Simulation summary

PBEsol on HSE06 geometries gives an iridium dopant on a silicon site in beta-SiC (3C polytype, charge 0, spin 1/2, about Cs symmetry, nucleus: Ir with 4 C at 1.99 to 2.00 Å, part of the defect and with the most spin) (remark: transition-metal guests' couplings missed their lab check; probably depends on the cell's size; the orbital term is left out, and may be large; the isotropic part lacks core polarization) an anisotropic ¹⁹³Ir hyperfine constant b (A∥ = a + 2b) of 7.70 MHz.

HSE06 gives an iridium dopant on an aluminum site in AlN (charge 0, spin 1, about C3v symmetry, nucleus: Ir with 4 N at 2.06 to 2.07 Å, part of the defect and with the most spin) (remark: transition-metal guests' couplings missed their lab check; the orbital term is left out, and may be large; the isotropic part lacks core polarization; in a test radical the isotropic part was over 25% off the all-electron value) an anisotropic ¹⁹³Ir hyperfine constant b (A∥ = a + 2b) of -21.2 MHz.